First-principles data

formula; symmetry; system; method; result
Pd1 Si1 Ti1; #216; -; PBE; atomic volume 17.0 Å^3/atom
Fe5Co3; C2/m; -2.4% biaxial strain in the (001) plane; MEAM (force field); "E_strain 14.81 meV per atom; average of the two in-plane principal stresses (tension taken as positive) -8.772 GPa"
ordered In0.5Ga0.25Al0.25N; #42; -; GFN1-xTB (tight binding); ΔE relative to the I-4 configuration 17.12 meV per atom
KFeTe2; C2/c; +3% biaxial strain in the (010) plane; HSE06; magnetization M 0.00 μB/atom
C1 Hf4 N1; #13; -; LDA; mean density of states in a window of roughly ±0.4 eV centred on EF 0.455 states/eV per atom
La1 O1 Sb1 Zn1; #129; -; r2SCAN; formation enthalpy -1.94 eV per atom
Er1 Fe2 Ge4 Pr1; #71; -; PBE; formation enthalpy -0.51 eV per atom
F12 Ga1 Rb4 V1; #164; +3% uniaxial strain along [0001], other dimensions held; PET-MAD-S 1.6 (machine-learned potential); "E_strain 1.043 meV per atom; uniaxial tensile stress (negative in compression) 0.615 GPa"
Ge1 N2 Zr1; #166; -; PBEsol; "density ρ 6.306 g/cm3; average nearest-neighbour interatomic distance 2.276 angstrom; cell length a 3.231 angstrom; c-axis length 16.76 angstrom; average of the 6 shortest interatomic distances from the Ge site 2.455 angstrom"
α-NaOH; Cmcm; +4.5% biaxial strain in the (001) plane; PBEsol+D3(BJ); reciprocal of the direction-averaged inverse hole effective mass 1.333 m0
Cr1 O7 Ru1 Sr3; #38; -; PBE+U; formation enthalpy -2.58 eV per atom
Mo1 Nb1; #65; -1.5% biaxial strain in the (100) plane; r2SCAN; "cell length a 3.261 angstrom; b 4.526 angstrom; c-axis length 4.437 angstrom; density ρ 9.575 g/cm3; average nearest-neighbour interatomic distance 2.753 angstrom; distance from molybdenum to the closest atom in its first coordination shell 2.753 angstrom"